{"compound": "glassy InGaZnO4", "system": "O atom (bonded to 2 In and 1 Ga; 2.58 Å from the defect) at an O vacancy holding one H (charge -1; as H on metal; the missing O was bonded to 1 In and 3 Zn; nearest metals In at 1.4 Å, Zn at 2.2 Å, Zn at 2.4 Å, Zn at 3.0 Å and In at 3.2 Å)", "method": "r²SCAN", "remark": "such values missed their lab check; a learned potential made the glass; metals trap two of the electrons, and in HSE06 such forms are almost never as stable as charge +1; includes a lasting rearrangement of the glass", "¹⁷O QCC (C_Q) [MHz]": 3.54, "EFG tensor asymmetry": 0.65}
{"compound": "α-cristobalite SiO2(101) with 4.9 single silanols per nm²", "system": "surface Si atom (bonded to 3 O, and to S of the adsorbate; 1.4 Å below the adsorbate-free surface's top heavy atom) beside reacted atomic S (turned into HOS (with OH from the slab, on Si)), coverage 0.61 per nm²", "method": "HSE06 ΔSCF on r2SCAN+rVV10 geometries", "remark": "its lab check passed, but had no case like this; other products may be lower", "Si 2p3/2 binding energy (referenced to the vacuum level of the adsorbate-free surface, calibrated to one measured line) [eV]": 108.36, "Si 2p3/2 BE shift from the substrate signal [eV]": -0.33}